Computed values

Q: What does HSE06 give for a V_In defect in the vicinity of the interface between Al2O3 and the As-terminated (001) surface of In0.5Ga0.5As (8.4 Å into In0.5Ga0.5As from interface 2, lower As-terminated (001) In0.5Ga0.5As against Al2O3, site bonded to 4 As) (remark: one site in one model; a metastable level; a broken-symmetry spin state; this method missed its lab check)?
A: The ε_vert(-1→-2) − E_VBM(In0.5Ga0.5As) is 0.53 eV, the E(q = -2, geometry of q = -1) − E(q = -2, relaxed geometry) is 0.19 eV, the ε_vert(-2→-1) − E_VBM(In0.5Ga0.5As) is 0.17 eV, the E(q = -1, geometry of q = -2) − E(q = -1, relaxed geometry) is 0.17 eV and the ΔQ between the relaxed geometries of charge states -1 and -2 is 4.3 amu^½ Å.